DFT results

r²SCAN gives Ta2VO6 (space group Cm) a net spin moment of 0.33 μB/atom. r²SCAN gives NiPd2Zn3 (space group P4/mmm) an atomic volume of 13.1 A^3/atom. r²SCAN predicts that a (10-11) slab of Zr2N2Se (space group P63/mmc) (t_film = 6.1 Å) has an EA of 4.84 eV. r²SCAN gives a Zn-for-Ga substitution in HfFeCoGa (space group F-43m) (site fraction 1/8) a substitution energy of 1.05 eV.